First-principles data

HSE06 gives orthorhombic Rb$_{2}$Ag$_{2}$HfSe$_{4}$ (C222, no. 21) a formation energy of -1.12 eV/atom.
r²SCAN gives Pt4BSi (C2/m) a formation energy of -0.50 eV/atom.
PBEsol predicts that tetragonal V$_{3}$Zn$_{2}$ (I4/mmm, no. 139) has a formation energy of -0.02 eV/atom.
PBEsol gives BiAlO3 (R3m) a formation energy of -2.20 eV/atom.